When orthorhombic MgSiN2 (Pna21) is calculated with first-order quasi-harmonic phonons in HSE06 (with r2SCAN's k-mesh correction), the HSE06 maximum directional coefficient of thermal expansion at 300 K is 6.1 ppm/°C and the largest absolute linear thermal expansion coefficient at 300 K (HSE06) is 6.1 ppm/°C.